Within r2SCAN, the (100) surface of Ga3Al2N2P3 (space group I-4m2) (7.2 Å film) is found to have a nearest-neighbor distance averaged over all atoms of 2.067 angstrom, a film thickness (nucleus to nucleus) of 6.088 angstrom and a minimum nearest-neighbour distance of 1.858 angstrom.
Within BEEF-vdW, a neutral vacancy on the Se sublattice (VSe) (site 1 of 4) in monoclinic Cd3HgSe4 (space group Pm) (relative to the pure elements, supercell of 32 atoms) (remark: doubtful: it includes the strain energy of another functional's geometry) is found to have an energy of formation of 1.21 eV.
Within r2SCAN, a neutral vacancy on the O sublattice (VO) (5-fold site) in cubic Ca6NbO8 (space group Fm-3m) (simulation box of 30 atoms) is found to have a near-Fermi-level density of states (DOS, window half-width ≈ 0.4 eV) of 0.384 states/eV per atom.
Within PBEsol+DMFT, beta-RbCrCl3 (space group C2/m) (remark: not the ground state) is found to have a largest long-lived d-shell local moment in the paramagnetic state of 3.944 μ_B and a largest instantaneous d-shell moment m_inst of 3.997 μ_B.
Within HSE06, Y3Sb2Se (space group P-3m1) is found to have a calculated band gap Eg of 0.00 eV.
orthorhombic TaMo3 (space group Immm) was studied in r2SCAN, where its cell volume per atom equals 16.1 Å3/atom.
A Ni dopant on a Pt site (NiPt) (14-fold site) in tetragonal CaSc2Pt3 (space group P4/mmm) (1/12 substitution) was studied in r2SCAN, where its a equals 3.291 angstrom, its c equals 10.33 angstrom, its average nearest-neighbor distance at the 14-coordinate dopant site equals 3.004 angstrom and its ΔV_atom/V_atom equals -0.692 %.
A (001)-cut slab of SrMg2Ag (ca. 13 Å thick, outermost magnesium exchanged for zinc) was studied in PBEsol, where its workfunction equals 3.54 eV.